First-principles data

Compound & System & Theory & Remark & Pt 4f7/2 core-level binding energy (CLBE, Fermi-level reference, aligned to one measured peak) [eV] & Pt 4f7/2 relative binding energy (substrate line set to zero) [eV] \\
\hline
bare Pt(111) & surface Pt atom (bonded to 9 Pt, and to Ga of the adsorbate; 0.1 Å above the adsorbate-free surface's top heavy atom; one of 3 alike) beside reacted GaMe3 (split into CH3Ga (on Pt) and 2 × CH3 (on Pt)), coverage 0.94 per nm² & RPBE ΔSCF on r2SCAN+rVV10 geometries & its lab check passed, but had no case like this; other products may be lower & 71.03 & -0.03 \\